interstitial O near the interface of amorphous HfO2 on amorphous In2O3 (0.3 Å into the amorphous HfO2 from interface 2, bonded to 1 Hf + 2 O at charge +2, bonded to 3 Hf at charge -2) was studied in HISS (remark: one site in one model; the same calculation in HSE06 missed its lab check), where its (+2/0) charge transition level above the VBM of amorphous In$_{2}$O$_{3}$ equals 1.04 eV.